Q: What does r²SCAN+rVV10 give for a vacancy of S in free-standing monolayer WS2 (2H) under 2% biaxial compression?
A: The favored charge state with the Fermi energy at the gap centre is 0.00 e.

Task: estimate the DFT (r2SCAN) result for the 11 O atoms (those within 4 Å of the defect) at an O vacancy (charge +2; the missing O was bonded to 3 Ga; nearest metals Ga at 2.5 Å, Ga at 2.7 Å, Ga at 3.3 Å, Zn at 3.3 Å and Zn at 3.4 Å) in amorphous oxide with a metal composition of In:Ga:Zn = 1:2:1 (remark: not checked against measurements; a learned potential made the glass; includes a lasting rearrangement of the glass; without the cell's charged background, about 0.2 eV higher per unit of positive charge).
Answer: mean initial-state chemical shift in O 1s binding energy with respect to the same sites in the defect-free host 0.18 eV